Calculated properties

| crystal | case | theory | remark | Ē_d,maj − EV of the lowest Ti d level in the CB [eV] | bottom of the lowest Ti d level in the majority-spin channel of the conduction band, relative to the valence band maximum [eV] | lowest majority-spin Ti d CB resonance, upper edge above Ev [eV] | electron filling of the lowest-lying majority-spin titanium d level within the conduction band [%] | Ti weight of the lowest majority-spin Ti d level in the conduction band [%] |
|---|---|---|---|---|---|---|---|---|
| α-Ga₂O₃:Ti (R-3c) with Ti_Ga on 3.12% of Ga sites, 1.3×10²¹ cm⁻³ | periodic array of neutral dopants, at the undoped r2SCAN lattice, site symmetry 1, no spin-orbit coupling | LAK on r²SCAN geometries | not checked against measurements; another form is close in energy, and other methods may prefer it | 4.96 | 4.86 | 5.04 | 0.0 | 81 |